Calculated properties

compound  space group  case  theory  result
L12 Ni3Pt  -  -  PBEsol  lowest optical phonon at the zone centre (negative if imaginary) 159.7 cm⁻¹
Al2Cd2Se5  P-3m1, #164  on the lattice of Mg2Al2Se5  rVV10  lowest optical phonon at the zone centre (negative if imaginary) 29.88 cm⁻¹
Y4GaInN6  Cm, #8  -  r²SCAN  lowest optical phonon at the zone centre (negative if imaginary) 88.09 cm⁻¹; mean electronic relative permittivity 6.389; long-wavelength refractive index (mean over directions) 2.528
TaCo2Al  Fm-3m  -1.5% uniaxial strain along [110]  SevenNet-0 (machine-learned potential)  lowest optical phonon at the zone centre (negative if imaginary) 57.76 cm⁻¹
Al2In3PSb4  R3m, #160  -  PBEsol  lowest optical phonon at the zone centre (negative if imaginary) 26.79 cm⁻¹
Mg2GeSe4  Fd-3m, #227  -  SevenNet-0+D3(BJ) (machine-learned potential)  lowest optical phonon at the zone centre (negative if imaginary) 61.13 cm⁻¹
PdPt6Ti  P4/mmm, #123  +2% biaxial strain in the (001) plane  HSE06  lowest optical phonon at the zone centre (negative if imaginary) 87.85 cm⁻¹
In4NAs3  R3m  -0.8% biaxial strain in the (0001) plane  PBEsol  lowest optical phonon at the zone centre (negative if imaginary) 31.87 cm⁻¹